ordered Ba0.5Sr0.5HfO3 in No. 25
functional: HSE06@PBE
calculated smallest direct gap: 5.681 eV

SnSi5C6 in No. 156
functional: PBE0
calculated smallest direct gap: 4.100 eV

InAl2N3 in No. 9, (010) in-plane biaxial strain of +1.5%
functional: PBE0@PBE
calculated smallest direct gap: 3.785 eV

2H-silicon carbide in No. 186, (0001) in-plane biaxial strain of +1.5%
functional: PBE0@PBE
calculated smallest direct gap: 5.521 eV
experimental value: unstrained SiC (cubic, F-43m): smallest direct gap 6.0 eV (300 K)

ordered YSc0.5In0.5N2 in No. 166
functional: HSE06+D3(BJ)-ATM
calculated smallest direct gap: 2.598 eV

Pb2SnI6 in P-3m1, +1.5% biaxial strain in the (0001) plane
functional: HSE06@PBE
calculated smallest direct gap: 2.516 eV

ZrSnS3Se in No. 156, external pressure of 3 GPa
functional: PBE0
calculated smallest direct gap: 2.688 eV

Pb2HfTiO6 in I4/m, -2.25% biaxial strain in the (001) plane
functional: DFT-PBE
calculated smallest direct gap: 2.271 eV

cubic Rb3Bi in No. 225, uniaxially strained by +1.5% along [111]
functional: DFT (LDA)
remark: doubtful: the gap is so narrow that the bands may be crossed or inverted
calculated smallest direct gap: 0.279 eV

bismuth titanate in No. 12, (001) in-plane biaxial strain of +1.6%
functional: DFT-r2SCAN
calculated smallest direct gap: 2.794 eV

Zn6SeS2Te3 in P31m
functional: DFT-HSE06
calculated smallest direct gap: 1.362 eV

ordered CdS0.25Se0.5Te0.25 in No. 6, (001) in-plane biaxial strain of -2%
functional: DFT (LDA)
remark: doubtful: the gap is so narrow that the bands may be crossed or inverted
calculated smallest direct gap: 0.076 eV